Task: estimate the LAK on r²SCAN geometries result for a Ga atom (bonded to 5 O at 1.87 to 2.08 Å) in amorphous In-Ga oxide (In:Ga = 1:5) (defect-free, quenched sample 5) (remark: such values missed their lab check; a learned potential made the glass; the sign means little, as η is near 1).
Answer: gallium-71 quadrupolar coupling C_Q 5.3 MHz

Task: estimate the r2SCAN meta-GGA result for a Ga atom (bonded to 4 O; 2.63 Å from the defect) at interstitial H (charge -1; as H on metal; nearest metals Ga at 1.7 Å, Zn at 1.9 Å, Ga at 2.5 Å, Ga at 2.6 Å and Ga at 3.2 Å) in a-In–Ga–Zn–O with cation ratio In:Ga:Zn = 1:4:1 (remark: such values missed their lab check; a learned potential made the glass; usually not the lowest form at this charge).
Answer: gallium-71 quadrupolar coupling C_Q 13.0 MHz and quadrupolar asymmetry parameter η_Q 0.09